DFT results

When ordered Ga0.5Al0.5Ge2As in R3m is calculated with r2SCAN+rVV10, the atomic volume is 22.7 A^3/atom.